Simulation summary

According to r²SCAN, Sn substituting for Si (site 1 of 3) in Fe2GeSi (P-6m2) (1 in 9) has an electronic DOS in a window of about ±0.4 eV centered on the Fermi energy of 0.585 states/eV per atom, an electron spin polarization in an energy window around E_F of -8.15 %, a total magnetic moment per cell of 32.81 Bohr magnetons and a largest on-site spin moment of 1.976 Bohr magnetons.

According to PBEsol, WReO6 (Pmma) has an electronic DOS in a window of about ±0.4 eV centered on the Fermi energy of 0.133 states/eV per atom.

At the PBEsol level, Sb substituting for Ta in TiTaO4 (Cmmm) (under -1% of biaxial strain in the (100) plane ({110} on the underlying tetragonal axes), 1 in 4) (remark: doubtful) shows an electronic DOS in a window of about ±0.4 eV centered on the Fermi energy of 0.325 states/eV per atom, an electron spin polarization in an energy window around E_F of 8.47 %, a total magnetic moment per cell of 0.368 Bohr magnetons and a largest on-site spin moment of 0.103 Bohr magnetons.

At the optB88-vdW level, a substitutional bismuth impurity at the tin site (BiSn) in TaSnSe4 (P2/m) (1/4 substitution) shows an electronic DOS in a window of about ±0.4 eV centered on the Fermi energy of 0.336 states/eV per atom.

According to rSCAN, a substitutional lead impurity at the tin site (PbSn) in KSnO3 (P4mm) (dopant: Pb, 25%) (remark: doubtful) has an electronic DOS in a window of about ±0.4 eV centered on the Fermi energy of 0.739 states/eV per atom.

According to GFN1-xTB (tight binding), N substituting for S (site 4 of 4) in NbMo3S8 (Imm2) (12.5% N) (remark: doubtful: the average over energy may be far from the value at the Fermi level itself, and can even change the other way) has an electronic DOS in a window of about ±0.4 eV centered on the Fermi energy of 0.260 states/eV per atom.

According to r²SCAN, a substitutional tantalum impurity at the niobium site (TaNb) in NbSiAs (P4/nmm) (1/8 substitution) has an electronic DOS in a window of about ±0.4 eV centered on the Fermi energy of 0.223 states/eV per atom.

At the optB86b-vdW level, a substitutional silicon impurity at the aluminum site (SiAl) in TiTaAlC (P-3m1) (1/8 substitution) shows an electronic DOS in a window of about ±0.4 eV centered on the Fermi energy of 0.331 states/eV per atom.

According to rev-vdW-DF2, neutral lutetium on the iridium site (LuIr) in Lu2IrAgBi2 (R3m) (24-atom host supercell) has an electronic DOS in a window of about ±0.4 eV centered on the Fermi energy of 0.392 states/eV per atom.

According to LDA (VWN), Nb6BiSb (Pm-3) has an electronic DOS in a window of about ±0.4 eV centered on the Fermi energy of 0.717 states/eV per atom.

According to PBEsol, a substitutional gallium impurity at the silicon site (GaSi) (site 2 of 5) in Si5C3Ge2 (Cm) (1/15 substitution) has an electronic DOS in a window of about ±0.4 eV centered on the Fermi energy of 0.179 states/eV per atom.

According to r²SCAN, Ba2BiPbO6 (C2/m) has an electronic DOS in a window of about ±0.4 eV centered on the Fermi energy of 0.088 states/eV per atom and a mixing enthalpy with respect to C2/m BaBiO3 and C2/m BaPbO3 of -6.019 meV/atom.